Calculated properties

When the (110) surface of Rb$_{2}$AgRhCl$_{6}$ in No. 225 (10.5 Å thick layer) is calculated with r²SCAN, the surface energy σ is 0.30 J m-2.

Experimentally, undoped SnS2 (2H, P-3m1) has a band gap of 2.2 eV (indirect). We ran rVV10+U on a copper-on-tin substitution (CuSn) in SnS$_{2}$ in No. 227 (doped with 25% copper) (remark: doubtful: the cells may be in different spin or electronic states, so their differences needn't come from the stated change) and found that its calculated largest spacing between adjacent energy levels near the Fermi level is 0.369 eV.

We ran evGW0@r2SCAN on ZnInPSe in No. 160 and found that its calculated band gap E$_{g}$ is 1.93 eV.

When Pd substituting for Rh (site 1 of 2) in La8Rh5Co in I-4 (1 in 10) is calculated with BLYP (remark: doubtful: it includes the strain energy of another functional's geometry), the substitution energy is -0.13 eV.

When ordered La$_{2}$Te$_{2.75}$S$_{0.25}$ in No. 5 is calculated with HSE, the formation energy referenced to the Fddd phases of La$_{2}$Te$_{3}$ and La$_{2}$S$_{3}$ is 10.04 meV/atom.

When the (10-10) surface of Co$_{2}$AuCuSn$_{4}$ in No. 164 (10.5 Å thick layer) is calculated with optB88-vdW, the calculated band gap E$_{g}$ is 0.00 eV.

When Mg$_{2}$NiSi in No. 194 is calculated with PBEsol+DMFT, the largest long-lived d-shell local moment in the paramagnetic state is 0.036 μB, the highest instantaneous on-site magnetic moment of the d electrons is 0.915 μB and the m*/m$_{band}$ is 1.075.

We ran r²SCAN on Sm2O2S in P-3m1 and found that its total magnetic moment per atom is 2.00 Bohr magnetons per atom.

When the (100) surface of RbNaSe in No. 129 (7.2 Å thick layer) is calculated with GGA-PBEsol, the E$_{vac}$ − E$_{VBM}$ is 3.78 eV.

We ran GGA-PBEsol on P_Se (site 3 of 4) in a sheet of Pt1 Se4 V1 (3.12% P) (remark: doubtful) and found that its vacuum work function is 4.66 eV.

We ran LDA on a (110) film of KNa2Sb (about 8 Å thick, with Li for the outermost Na) and found that its electron affinity χ is 3.26 eV.

We ran GGA-PBEsol on Ga substituting for Si in LuAuSi in P-6m2 (1 in 8) and found that its DOS within ~0.4 eV of E$_{F}$ is 0.211 states/eV per atom.

When Sr$_{2}$IrGa$_{2}$ in No. 12 is calculated with LDA, the DOS within ~0.2 eV of E$_{F}$ is 0.608 states/eV per atom.

We ran HISS on a strontium-on-hafnium substitution (SrHf) in Hf$_{2}$S in No. 194 (1-in-16 replacement) and found that its DOS within ~0.4 eV of E$_{F}$ is 0.191 states/eV per atom.

When neutral germanium on the iodine site (GeI) (next to 1 Ge and 2 Sr) in a sheet of SrGe$_{2}$I$_{6}$ (27-atom supercell) is calculated with LDA, the E$_{vac}$ − E$_{VBM}$ is 5.22 eV.

When a bismuth-on-molybdenum substitution (BiMo) (next to 6 S) in TiMoS$_{3}$Te in No. 156 (1-in-6 replacement) is calculated with OFR2, the DOS within ~0.4 eV of E$_{F}$ is 0.453 states/eV per atom.

When a neutral arsenic vacancy (VAs) in rocksalt InAs in No. 225 (As-rich limit, 32-atom supercell) is calculated with PET-MAD-S 1.6 (machine-learned potential), the defect formation enthalpy ΔH$_{f}$ is 0.03 eV.

When a gallium-on-gold substitution (GaAu) in BaAu$_{4}$Bi in No. 216 (1-in-16 replacement) is calculated with optPBE-vdW, the DOS within ~0.4 eV of E$_{F}$ is 0.285 states/eV per atom.

We ran r2SCAN+SOC on the (10-10) surface of hexagonal ScRuSi (11.9 Å thick layer) and found that its vacuum work function is 3.97 eV.

When neutral manganese on the arsenic site (MnAs) in Sc$_{3}$Zr$_{3}$MnAs$_{2}$ in No. 157 (27-atom supercell) is calculated with MVS, the DOS within ~0.4 eV of E$_{F}$ is 0.865 states/eV per atom, the spin polarisation in the vicinity of the Fermi level is 14.70 %, the total spin moment m$_{s}$ of the cell is 6.459 μB and the highest spin moment of any atom is 3.637 μB.

When a two-dimensional crystal of HfS$_{2}$ in No. 166 (thickness 1 layer) is calculated with MGGAC, the reciprocal of the direction-averaged inverse hole effective mass is 0.288 m0.

When Nb$_{2}$CSe$_{2}$ in No. 164 is calculated with rVV10, the DOS within ~0.4 eV of E$_{F}$ is 0.269 states/eV per atom.

When neutral antimony on the selenium site (SbSe) in CuSbSe in No. 62 (24-atom host supercell, chemical potentials taken from the elemental phases) is calculated with GGA-PBEsol, the defect formation enthalpy ΔH$_{f}$ is 0.88 eV.

We ran r2SCAN+SOC on the (110) surface of B2 LaTl (5.5 Å thick layer) and found that its DOS within ~0.2 eV of E$_{F}$ is 0.983 states/eV per atom.

We ran N12 on a film with its surfaces parallel to the (10-11) planes of Au$_{4}$InGa$_{2}$ (film thickness ~11 Å, plane indexed on the ordered lattice, Sn replacing the outermost Ga atoms) and found that its DOS within ~0.2 eV of E$_{F}$ is 0.377 states/eV per atom.

When the (11-20) surface of LiAuH$_{2}$ in No. 166 (11.0 Å thick layer) is calculated with HSE12 (remark: doubtful: the k-points may have missed a band edge, or a crossing of bands), the electron affinity χ is 3.50 eV.

When the (100) surface of CaNi4Sb2 in P42/mnm (3.8 Å film) is calculated with HSE, the DOS within ~0.2 eV of E$_{F}$ is 0.480 states/eV per atom.

When the (100) surface of Cs2TlVSe4 in I-42m (12.7 Å film) is calculated with LDA (remark: doubtful: it includes the strain energy of another functional's geometry), the surface energy σ is 0.23 J m-2.

We ran HSE on the (010) surface of ordered Mg$_{0.5}$Hg$_{0.5}$Se in No. 8 (6.4 Å thick layer) and found that its mean nearest-neighbour (NN) spacing is 2.552 Å, its film thickness (nucleus to nucleus) is 4.701 Å and its closest atom–atom distance is 2.506 Å.

When the (110) surface of TaNbCo in No. 69 (6.4 Å thick layer) is calculated with SOGGA (remark: doubtful: it includes the strain energy of another functional's geometry), the surface energy σ is 3.12 J m-2.

When a neutral platinum vacancy ($\mathrm{Vac_{Pt}}$) in VRuCoPt in No. 47 (32-atom host supercell, chemical potentials taken from the elemental phases) is calculated with MACE-MPA-0 (machine-learned potential), the defect formation enthalpy ΔH$_{f}$ is 3.07 eV.

When a hydrogen-on-oxygen substitution (HO) (6-fold site) in Ca$_{6}$SnO$_{8}$ in No. 225 (1-in-16 replacement) is calculated with LDA (remark: doubtful), the total spin moment m$_{s}$ of the cell is 0.004 μB and the highest spin moment of any atom is 0.000 μB.